Computed values

formula; symmetry; system; theory; remark; result
gaseous SiH(NEt2); -; name: (diethylamido)hydridosilicon; ωB97X-D3(BJ); -; zero-point vibrational energy 4.042 eV
clean rutile TiO₂(110) surface; -; reaction Ti(HCOO)* + HCOOH(g) → Ti(HCOO)2* + H* (on O) at a top Ti atom (originally bonded to 5 O), surface unit cell of 1.15 nm²; ωB97M-V//r2SCAN+rVV10; "not checked against measurements; a state may be metastable; sensitive to the slab's thickness"; reaction energy of the ligand uptake step -0.78 eV
splitting of a free NbO(OH) molecule into neutral Nb(OH) and O fragments; -; -; r2SCAN-D4//ωB97X-D3(BJ); not checked against measurements; energy required to break the bond at T = 0 K 7.52 eV
transfer of one chlorine atom from adsorbed MoONCl₃ to the Mo/N-terminated β-Mo₂N(001) surface to leave adsorbed MoONCl₂; -; -; harmonic transition-state theory on r2SCAN+rVV10//rev-vdW-DF2; the same calculation in rev-vdW-DF2 missed its lab check on barriers; "log₁₀ of the forward rate constant k_f (s⁻¹) at 200 °C 10.2; log₁₀ of the forward rate constant k_f (s⁻¹) at 300 °C 10.7; log₁₀ of the forward rate constant k_f (s⁻¹) at 400 °C 11.0; log10 of the reverse rate coefficient in s⁻¹ per surface site at 300 °C, for unit coverages of the reacting species -3.7"
two-atom system of uncharged Ne and Ba in free space; -; lowest state found, impact parameter b = 0, vs. E_cm; scalar-relativistic ωB97M-V; not checked against measurements; "minimum approach distance at an energy of 1 eV 2.230 Å; minimum approach distance at an energy of 3 eV 1.934 Å; minimum approach distance at an energy of 10 eV 1.607 Å; minimum approach distance at an energy of 30 eV 1.291 Å; minimum approach distance at an energy of 100 eV 0.984 Å; minimum approach distance at an energy of 300 eV 0.751 Å"
methylated amorphous SiO2 (a model of SiOCH), with 2.8 Si-CH3 and 1.4 OH per nm²; -; reaction O-H* + AlEt3 → O-AlEt2* + C2H6 (AlEt3 = triethylaluminium), 1.45 nm² cell; r2SCAN+rVV10; "one patch of a glass that a learned potential made; the slab may have a lower form"; "Bader charge of the reacting O atom at the transition state -1.56 e; Bader charge of the reacting H atom at the transition state 0.54 e; Bader charge of the reacting Al atom at the transition state 2.40 e; Bader charge of the reacting C atom at the transition state -0.65 e"
amorphous mixed oxide of indium, gallium and zinc in the atomic proportions 1:3:2; -; O atom (bonded to 1 In, 1 Ga and 2 Zn at 1.86 to 2.32 Å), defect-free quenched configuration #5; LAK on r2SCAN geometries; "such values missed their lab check; a learned potential made the glass"; ¹⁷O quadrupole coupling constant (C_Q) -2.76 MHz
SiI₃N(CH₃)₂* → N(CH₃)₂* + SiI₃* on the Si-terminated TiSi(210) surface (b < c < a); -; -; optB88-vdW//rev-vdW-DF2; "the same calculation in rev-vdW-DF2 missed its lab check; only an estimate, as no saddle converged; further bonds break past the saddle"; "energy barrier for the surface reaction from the adsorbed initial state 0.66 eV; energy of the activated complex relative to the reactant in the gas phase -0.83 eV"
monoclinic (P21/c) Hf₀.₅Zr₀.₅O₂ with Y on 12.5% and Ge on 6.25% of cation sites and compensating vacancies on 3.12% of O sites; -; zero stress, one Hf₁₃Zr₁₃Y₄Ge₂O₆₂ special quasirandom structure (SQS); PBEsol; not checked against measurements; "shortest pseudocubic lattice parameter 5.164 Å; length of the middle pseudocubic axis 5.190 Å; longest edge of the pseudocubic cell 5.286 Å"
acetylacetone (enol) adsorbed on TiN(111), with a full layer of O in the places of the next N; -; coverage 1.08 per nm², reacted: split into C5H7O2 (on Ti) and H (on O), 1 O-H bond opened; r2SCAN+rVV10; "not checked against measurements; an idealized termination; other products may be lower"; reactive adsorption energy E_ads vs. gas-phase adsorbate (more negative = stronger binding) -1.61 eV
molybdenum interstitial in amorphous AlN; -; total charge +1, E_F halfway between the band edges, sample mean over cells with the metal at each cell's lowest-energy site; r2SCAN; "not checked against measurements; a learned potential made the glass"; "solution energy referenced to bulk Mo 3.32 eV; formation energy with μ_Mo set to the energy of an isolated Mo atom -2.30 eV"
3C-SiC; No. 216; Fe_Si defect, electrically neutral; PBEsol (partly with r2SCAN force constants) + T-matrix and Boltzmann transport; "the same calculation in r2SCAN missed its lab check; may not be converged in the phonon mesh; from a small supercell, whose images affect the defect strongly"; "phonon thermal conductivity at room temperature and a defect density of 1 × 10¹⁷ cm⁻³ 482 W/(m K); phonon thermal conductivity at room temperature and a defect density of 1 × 10¹⁸ cm⁻³ 474 W/(m K); lattice thermal conductivity at room temperature for a defect concentration of 1 × 10¹⁹ cm⁻³ 420 W/(m K); lattice thermal conductivity κ_L (300 K, 1e20 defects/cm³) 265 W/(m K); phonon thermal conductivity at room temperature and a defect density of 1 × 10²¹ cm⁻³ 125 W/(m K)"